Crystal & Space group & System & Functional & Remark & Result \\
\hline
PdGa₂Al₂Ge(11-20) slab & R3m, No. 160 & thickness t = 6.4 Å & PBEsol & - & mean nearest-neighbor separation 2.536 Å; film thickness (nucleus to nucleus) 4.849 Å; smallest interatomic separation 2.485 Å \\
Pb₂SSe(1 1 0) slab & P4mm, No. 99 & thickness t = 12.3 Å & PBE & - & mean nearest-neighbor separation 2.804 Å; film thickness (nucleus to nucleus) 9.165 Å; smallest interatomic separation 2.726 Å \\
B1 zirconium(III) nitride(1 1 0) slab & - & thickness t = 8.0 Å & LDA & - & mean nearest-neighbor separation 2.166 Å; film thickness (nucleus to nucleus) 6.225 Å; smallest interatomic separation 2.138 Å \\
rutile GeO2 & P42/mnm & (100) surface, 6.7 Å film & PBE & - & mean nearest-neighbor separation 1.864 Å; film thickness (nucleus to nucleus) 6.419 Å; smallest interatomic separation 1.836 Å \\
YFe2Si2 & I4/mmm & (100) surface, 9.8 Å film & PBEsol & doubtful & mean nearest-neighbor separation 2.388 Å; film thickness (nucleus to nucleus) 7.923 Å; smallest interatomic separation 2.204 Å \\
CrB-type nickel monoboride(0 0 1) slab & - & thickness t = 7.4 Å & PBEsol & - & mean nearest-neighbor separation 1.925 Å; film thickness (nucleus to nucleus) 5.840 Å; smallest interatomic separation 1.784 Å \\
LaFeSi & - & (100) film, about 8 Å thick (on the ordered crystal's own axes), with Ce for the outermost La & PBEsol & - & mean nearest-neighbor separation 2.437 Å; thickness t measured between outermost atomic centres 6.175 Å; substituent–host nearest-neighbor distance in the film 2.594 Å \\
rock-salt zinc monoxide(0 0 1) slab & - & thickness t = 10.7 Å & PBEsol & - & mean nearest-neighbor separation 2.122 Å; film thickness (nucleus to nucleus) 8.575 Å; smallest interatomic separation 2.105 Å \\
MoSeTe & P3m1, No. 156 & nanosheet, 2-layer slab & rev-vdW-DF2 & - & mean nearest-neighbor separation 2.610 Å; thickness t measured between outermost atomic centres 10.11 Å; average interlayer spacing 6.537 Å \\
LuNi₄P₂(0 0 1) slab & P4₂/mnm, No. 136 & thickness t = 5.3 Å & PBEsol & - & mean nearest-neighbor separation 2.279 Å; film thickness (nucleus to nucleus) 3.692 Å; smallest interatomic separation 2.186 Å \\
K₂TlIn(1 1 0) slab & F-43m, No. 216 & thickness t = 11.6 Å & PBE & - & mean nearest-neighbor separation 3.215 Å; film thickness (nucleus to nucleus) 14.01 Å; smallest interatomic separation 2.928 Å \\
La2Pd2Cd & P4/mbm & (101) surface, 5.3 Å film & PBEsol & - & mean nearest-neighbor separation 2.761 Å; film thickness (nucleus to nucleus) 4.054 Å; smallest interatomic separation 2.716 Å \\
CoNiSi₄(1 0 0) slab & C2/m, No. 12 & thickness t = 12.3 Å & PBEsol & - & mean nearest-neighbor separation 2.282 Å; film thickness (nucleus to nucleus) 10.63 Å; smallest interatomic separation 2.247 Å \\
W₂Mo(1 0 0) slab & C2/m, No. 12 & thickness t = 4.8 Å & PBE & - & mean nearest-neighbor separation 2.686 Å; film thickness (nucleus to nucleus) 2.962 Å; smallest interatomic separation 2.685 Å \\
CdSe & - & (110) film, about 13 Å thick, with S for the outermost Se & PBE & - & mean nearest-neighbor separation 2.593 Å; thickness t measured between outermost atomic centres 10.98 Å; substituent–host nearest-neighbor distance in the film 2.517 Å \\
BaZrO₂(11-20) slab & R3m, No. 160 & thickness t = 3.7 Å & PBE & - & mean nearest-neighbor separation 2.209 Å; film thickness (nucleus to nucleus) 2.489 Å; smallest interatomic separation 2.074 Å \\
PbSbO₂Cl(1 0 0) slab & Cmcm, No. 63 & thickness t = 5.7 Å & PBE & - & mean nearest-neighbor separation 2.260 Å; film thickness (nucleus to nucleus) 6.881 Å; smallest interatomic separation 1.979 Å \\
L12 Zr₃Al(1 1 1) slab & - & thickness t = 7.6 Å & PBE & - & mean nearest-neighbor separation 3.023 Å; film thickness (nucleus to nucleus) 5.015 Å; smallest interatomic separation 2.996 Å \\
Fe2CoPt & Cmcm & (001) surface, 6.1 Å film & PBEsol & - & mean nearest-neighbor separation 2.449 Å; film thickness (nucleus to nucleus) 4.252 Å; smallest interatomic separation 2.329 Å \\
Nb₃N₅(0 0 1) slab & Cmcm, No. 63 & thickness t = 5.2 Å & PBE & - & mean nearest-neighbor separation 1.935 Å; film thickness (nucleus to nucleus) 4.207 Å; smallest interatomic separation 1.875 Å \\
Zn₄SSe₂Te(11-20) slab & P3m1, No. 156 & thickness t = 8.0 Å & PBEsol & - & mean nearest-neighbor separation 2.368 Å; film thickness (nucleus to nucleus) 7.021 Å; smallest interatomic separation 2.241 Å \\
Mg₂SnZn₃S₃Se₃(10-10) slab & P31m, No. 157 & thickness t = 18.1 Å & PBE & - & mean nearest-neighbor separation 2.447 Å; film thickness (nucleus to nucleus) 17.43 Å; smallest interatomic separation 2.297 Å \\
monoclinic cobalt monogermanide(1 0 0) slab & - & thickness t = 11.4 Å & PBEsol & - & mean nearest-neighbor separation 2.341 Å; film thickness (nucleus to nucleus) 10.05 Å; smallest interatomic separation 2.276 Å \\
L21 VCo₂Si(1 1 0) slab & - & thickness t = 8.0 Å & PBE & - & mean nearest-neighbor separation 2.382 Å; film thickness (nucleus to nucleus) 6.091 Å; smallest interatomic separation 2.301 Å \\
GaAl2P3 & Imm2 & (010) surface, 11.6 Å film & PBEsol & - & mean nearest-neighbor separation 2.344 Å; film thickness (nucleus to nucleus) 10.07 Å; smallest interatomic separation 2.321 Å \\
TaNb₂P₃(11-20) slab & P-6m2, No. 187 & thickness t = 8.3 Å & PBE & - & mean nearest-neighbor separation 2.494 Å; film thickness (nucleus to nucleus) 6.716 Å; smallest interatomic separation 2.454 Å \\
zirconium triselenide & P2₁/m, No. 11 & nanosheet, 1 monolayer & PBE+D3(BJ) & - & mean nearest-neighbor separation 2.558 Å; thickness t measured between outermost atomic centres 6.202 Å; lattice constant a 3.724 Å; b 5.376 Å \\
NiCuAl2 & Imm2 & (100) surface, 8.2 Å film & PBEsol & - & mean nearest-neighbor separation 2.417 Å; film thickness (nucleus to nucleus) 6.923 Å; smallest interatomic separation 2.366 Å \\
Zn5Se4Te & I-4m2 & (100) surface, 4.1 Å film & PBEsol & - & mean nearest-neighbor separation 2.384 Å; film thickness (nucleus to nucleus) 2.943 Å; smallest interatomic separation 2.357 Å \\
B82-Zr₂Al(11-20) slab & - & thickness t = 4.9 Å & PBEsol & - & mean nearest-neighbor separation 2.869 Å; film thickness (nucleus to nucleus) 2.667 Å; smallest interatomic separation 2.840 Å \\
W₂MoN₃(10-10) slab & P-62m, No. 189 & thickness t = 12.9 Å & PBE & - & mean nearest-neighbor separation 2.149 Å; film thickness (nucleus to nucleus) 11.39 Å; smallest interatomic separation 2.074 Å \\
In₃Ga₃Se₅Te & Cm, No. 8 & nanosheet, 1 monolayer & r2SCAN+D3(BJ) & - & mean nearest-neighbor separation 2.522 Å; thickness t measured between outermost atomic centres 5.298 Å; lattice constant a 3.936 Å; b 20.42 Å \\